Computed values

UNi5Si3 [P4/mmm]
functional: rev-vdW-DF2
density of states within about 0.2 eV of the Fermi level: 1.776 states/eV per atom
largest spin moment on one atom: 0.000 μB